First-principles data

crystal; case; functional; remark; built-in voltage V_bi (top minus bottom electron barrier, D = 0) [V]
capacitor at V = 0 (film: wurtzite AlN (0001), both electrodes: TiN (111) with Ti termination); 8 cation planes thick, rock-salt TiN strained to fit the film, abrupt single-domain model, with 1/3 N removed for each outermost cation at its top interface; LDA on r2SCAN+rVV10 geometries; "not checked against measurements; sensitive to spin; such voltages were far off in lab checks, mostly with the wrong sign"; -0.78